[rev-vdW-DF2] tetragonal Pt1 Rh2 Ru1 (space group I-4m2, #119): theoretical energy band gap = 0.0 eV
[HSE06] Mo4Ru3Al (space group P4/mmm), on the lattice of Ta4Ru3Al: theoretical energy band gap = 0.0 eV
[GGA-PBEsol] trigonal Al1 Ga4 P6 Sc1 (space group P3m1, #156): theoretical minimum direct band gap = 1.638 eV
[N12] beta-magnesium silicide, -1% biaxial strain parallel to (111): wavenumber of the lowest-lying optical phonon at the Brillouin zone centre (negative if imaginary) = 281.2 cm^-1
[r2SCAN0] rhombohedral Ba3 In4 O9 (space group R3, #146): theoretical energy band gap = 4.2 eV
[optB88-vdW] tetragonal S1 Se1 Zn2 (space group P-4m2, #115), (001) in-plane biaxial strain of +2.4%, no out-of-plane cell relaxation: E_strained − E_unstrained = 10.46 meV per atom, average of the two in-plane principal stresses (tension taken as positive) = 3.023 GPa
[HSE06] Au3In (space group Pmmn), +1.5% biaxial strain in the (001) plane, other dimensions held (remark: doubtful): E_strained − E_unstrained = 6.805 meV per atom
[GGA-PBEsol] orthorhombic Au1 Cs1 Mg1 Te2 (space group Cmme, #67), -1.5% biaxial strain parallel to (010) (remark: without LO-TO splitting): ω_max(Γ) = 287 cm^-1